{"compound": "TiPtTe4", "space_group": "P-3m1", "system": "Bi_{Te} center (next to 3 Ti), 1 in 16", "method": "rev-vdW-DF2", "remark": "doubtful", "average DOS within approximately ±0.4 eV of the Fermi level [states/eV per atom]": 0.448}
{"compound": "AgPdAl3", "space_group": "P3m1", "method": "optB88-vdW", "average DOS within approximately ±0.4 eV of the Fermi level [states/eV per atom]": 0.203}
{"compound": "PtPd2In", "space_group": "P4/mmm", "system": "Au_{Pd} center, 6.25% Au", "method": "TM", "average DOS within approximately ±0.4 eV of the Fermi level [states/eV per atom]": 0.730}
{"compound": "Ni2CuAl2", "space_group": "R3m", "system": "Vac_{Cu}^0 center, 35-atom cell", "method": "BEEF-vdW", "average DOS within approximately ±0.4 eV of the Fermi level [states/eV per atom]": 0.561}
{"compound": "Y5SnSe4", "space_group": "I4/m", "system": "I_{Se} center, 1 in 12", "method": "HSE06", "average DOS within approximately ±0.4 eV of the Fermi level [states/eV per atom]": 0.364}
{"compound": "Zn7Al", "space_group": "C2/m", "system": "Vac_{Al}^0 center, 32-atom cell", "method": "HSE06", "average DOS within approximately ±0.4 eV of the Fermi level [states/eV per atom]": 0.271}
{"compound": "BiIn2Sb3Te9", "space_group": "P1", "method": "r²SCAN+D3(BJ)", "average DOS within approximately ±0.4 eV of the Fermi level [states/eV per atom]": 0.154}
{"compound": "ScPd7P2", "space_group": "I4/mmm", "system": "Pt substituting for Pd (10-fold site), 1 in 35", "method": "r²SCAN+rVV10", "average DOS within approximately ±0.4 eV of the Fermi level [states/eV per atom]": 0.350}
{"compound": "Sr3Pt4Al4", "space_group": "I-42m", "system": "Ge_{Al} center, 1 in 12", "method": "PBEsol", "average DOS within approximately ±0.4 eV of the Fermi level [states/eV per atom]": 0.449}
{"compound": "Ca2Ag4Zn3Al", "space_group": "P-4m2", "system": "neutral Zn vacancy (5-fold site), 30-atom cell", "method": "HSE06", "average DOS within approximately ±0.4 eV of the Fermi level [states/eV per atom]": 0.362}
{"compound": "Ir2CuZn5", "space_group": "I4/mmm", "system": "Cd_{Zn} center (next to 2 Cu, 4 Ir and 6 Zn), 1 in 20", "method": "HSE06", "average DOS within approximately ±0.4 eV of the Fermi level [states/eV per atom]": 0.274}
{"compound": "Y4P3Se", "space_group": "I4/mmm", "system": "Bi substituting for Y (next to 5 P and 1 Se), 1 in 16", "method": "LDA", "average DOS within approximately ±0.4 eV of the Fermi level [states/eV per atom]": 0.224}
{"compound": "Zr2In9", "space_group": "P-3m1", "system": "Ta_{Zr} center, 1 in 6", "method": "r²SCAN", "average DOS within approximately ±0.4 eV of the Fermi level [states/eV per atom]": 0.406}
{"compound": "Zr2Ta2MoC5", "space_group": "Cm", "system": "Sn_{Ta} center (site 1 of 2), 1 in 6", "method": "r²SCAN+SOC", "average DOS within approximately ±0.4 eV of the Fermi level [states/eV per atom]": 0.309}
{"compound": "Sr2AgGa", "space_group": "Amm2", "method": "HSE06", "average DOS within approximately ±0.4 eV of the Fermi level [states/eV per atom]": 0.646}
{"compound": "ordered Ta0.5Nb0.5Sn2", "space_group": "I422", "method": "r²SCAN", "average DOS within approximately ±0.4 eV of the Fermi level [states/eV per atom]": 0.530, "ΔH_mix relative to TaSn2 (I4/mcm) and NbSn2 (I4/mcm) [meV/atom]": -0.950}
{"compound": "Hf4ZnN2S", "space_group": "P-6m2", "system": "O_{N} center, 1 in 8", "method": "r²SCAN", "average DOS within approximately ±0.4 eV of the Fermi level [states/eV per atom]": 0.314}
{"compound": "Ti4VC2N3", "space_group": "R3m", "system": "Sn_{Ti} center (site 1 of 4), 1 in 16", "method": "optB88-vdW", "average DOS within approximately ±0.4 eV of the Fermi level [states/eV per atom]": 0.404}
{"compound": "TiMo3Ga2C2", "space_group": "P3m1", "system": "W substituting for Mo (site 2 of 3), 1 in 12", "method": "PBEsol", "average DOS within approximately ±0.4 eV of the Fermi level [states/eV per atom]": 0.489}
{"compound": "Ti3Mo2Ni", "space_group": "P4/mmm", "system": "Cr substituting for Mo, 1 in 8", "method": "PBEsol", "average DOS within approximately ±0.4 eV of the Fermi level [states/eV per atom]": 1.086, "spin polarisation in the vicinity of the Fermi level [%]": -2.72, "total spin moment per cell [μB]": 0.904, "highest spin moment of any atom [μB]": 0.872}
{"compound": "BaPbTa2O6", "space_group": "Cmmm", "method": "PBEsol", "average DOS within approximately ±0.4 eV of the Fermi level [states/eV per atom]": 0.341}
{"compound": "Hf2ZrTi3N6", "space_group": "P3m1", "method": "optB88-vdW", "average DOS within approximately ±0.4 eV of the Fermi level [states/eV per atom]": 0.331}
{"compound": "Si2C (disilicon carbide)", "space_group": "I-4m2", "system": "Bi_{Si} center (next to 4 C), 1 in 20", "method": "PBEsol+SOC", "average DOS within approximately ±0.4 eV of the Fermi level [states/eV per atom]": 0.249}
{"compound": "Pt3GaO8", "space_group": "R-3m", "method": "LDA", "average DOS within approximately ±0.4 eV of the Fermi level [states/eV per atom]": 0.597}